DFT results

DFT-r2SCAN predicts that the Ta–Ba complex (Ta(Hf)–Ba(Hf)) in monoclinic hafnia (P21/c, no. 14) (charge -1, atom: Ba with 7 O at 2.36 to 2.59 Å, part of the defect) has a Ba Bader charge q (ground state) of 1.57 e.